Simulation summary

Formula & Symmetry & Theory & Result \\
\hline
Os$_{2}$ZrBa$_{3}$O$_{9}$ & P6$_{3}$/mmc & r²SCAN & O 2p PDOS per atom integrated over occupied states 5.0; barycentre of the filled part of the O 2p band referenced to the Fermi energy -4.74 eV \\
Cu$_{3}$RhSr$_{2}$As$_{4}$ & P$\bar{4}$m2 & r²SCAN & As 4p PDOS per atom integrated over occupied states 4.1; barycentre of the filled part of the As 4p band referenced to the Fermi energy -3.68 eV \\
PtNi$_{3}$Ge$_{4}$ & Pm & r²SCAN & Ni 3d PDOS per atom integrated over occupied states 8.9; barycentre of the filled part of the Ni 3d band referenced to the Fermi energy -2.50 eV; Pt 5d PDOS per atom integrated over occupied states 8.9; barycentre of the filled part of the Pt 5d band referenced to the Fermi energy -4.50 eV; Ge 4s PDOS per atom integrated over occupied states 1.5; barycentre of the filled part of the Ge 4s band referenced to the Fermi energy -9.25 eV \\
PdCs$_{2}$BrCl$_{3}$ & Amm2 & r2SCAN+rVV10 & Cs 5p PDOS per atom integrated over occupied states 6.0; occupied Cs 5p band center relative to the valence band maximum -6.72 eV; Pd 4d PDOS per atom integrated over occupied states 8.8; occupied Pd 4d band center relative to the valence band maximum -1.38 eV; Br 4p PDOS per atom integrated over occupied states 5.5; occupied Br 4p band center relative to the valence band maximum -1.56 eV \\